First-principles data

Sc3RhZn8 in #8, neutral V_Sc defect (next to 1 Rh, 3 Sc and 12 Zn), simulation box of 36 atoms; r2SCAN+SOC; average DOS within approximately ±0.4 eV of the Fermi level: 0.454 states/eV per atom
MoCo8 (101) surface in #139, 12.7-Å-thick slab; MACE-MPA-0 (machine-learned potential); surface energy: 2.69 J m-2
YScAg4 (110) surface in #123, 10.1-Å-thick slab; DFT (LDA) (remark: doubtful: it includes the strain energy of another functional's geometry); surface energy: 1.29 J m-2
CaH4O2Br2 in #12; DFT-PBEsol; lattice constant a: 9.380 Å; cell parameter along the b axis: 9.065 Å; c: 4.227 Å; ρ: 2.353 g/cc; average nearest-neighbor distance: 1.423 Å; angle between the a and c axes of the conventional cell: 112.1 °
chalcopyrite copper aluminum disulfide, P_Cu defect, 1 in every 8 substituted; DFT-r2SCAN; substitution energy E_sub: 3.42 eV
Sr3Ca4Zn in #123; PET-MAD-S 1.6 (machine-learned potential); formation energy from the elements: -0.03 eV/atom
BaMgSi in Pnma, (010) surface, 11.9 Å film; rMS-RPBEl; calculated minimum direct energy gap: 0.355 eV
Au3Cu in #65; DFT-PBEsol; average DOS within approximately ±0.4 eV of the Fermi level: 0.281 states/eV per atom
La3YO6 in P-6m2, neutral Y-on-La antisite (site 2 of 3), 30-atom cell, from the pure elements; SevenNet-0 (machine-learned potential); formation enthalpy: 0.10 eV
Ni2B2ClF9 in #1, dopants far apart; DFT-r2SCAN (remark: not the ground state); total magnetic moment per cell: 8 μ_B; largest on-site spin moment: 1.765 μ_B; pair binding energy (negative = bound): 0.430 eV
Cu3Sn in P63/mmc, Ru substituting for Cu, 1 in 18; DFT-r2SCAN; lattice constant a: 5.516 Å; c: 4.284 Å; doped-site bond distance d_avg, averaged over the 12 nearest neighbours: 2.721 Å; relative change in volume per atom: 0.579 %
SrVSi2O7 in Cmcm, P substituting for O (site 4 of 4), 1 in 28; DFT-r2SCAN; substitution energy E_sub: 6.77 eV
PdIn in #198; DFT-r2SCAN (remark: doubtful); average DOS within approximately ±0.2 eV of the Fermi level: 0.273 states/eV per atom
Zr5ZnSn3 in P63/mcm, In substituting for Sn, 1 in 12; DFT-HSE06; average DOS within approximately ±0.4 eV of the Fermi level: 0.600 states/eV per atom
La2GeI2 in #166, atomically thin sheet, 1 monolayer; HSE06+D3; calculated minimum direct energy gap: 0.842 eV; reciprocal of the direction-averaged inverse hole effective mass: 0.595 m_0
manganese selenide in #119; DFT-PBEsol; lattice constant a: 4.070 Å; c: 5.549 Å